Calculated properties

r²SCAN predicts that V4Mn3Fe (Pmmm) has an elastic stiffness C44 of 85.2 GPa, an elastic stiffness C55 of 88.1 GPa and an elastic stiffness C66 of 88.3 GPa.

r²SCAN gives CaZnSi2N4 (I-4) an elastic stiffness C11 of 327 GPa, an elastic stiffness C12 of 98.3 GPa, an elastic stiffness C13 of 146 GPa, an elastic stiffness C33 of 162 GPa, an elastic stiffness C44 of 134 GPa and an elastic stiffness C66 of 77.2 GPa.

r2SCAN+rVV10 gives C<sub>22</sub>H<sub>16</sub>N<sub>2</sub>O (P1) an elastic stiffness C45 of 2.1 GPa, an elastic stiffness C46 of 2.1 GPa and an elastic stiffness C56 of -1.2 GPa.

r2SCAN+U gives BiCoIrO<sub>6</sub> (P4<sub>2</sub>nm) an elastic stiffness C11 of 196 GPa, an elastic stiffness C12 of 142 GPa, an elastic stiffness C13 of 123 GPa, an elastic stiffness C33 of 375 GPa, an elastic stiffness C44 of 77.9 GPa and an elastic stiffness C66 of 150 GPa.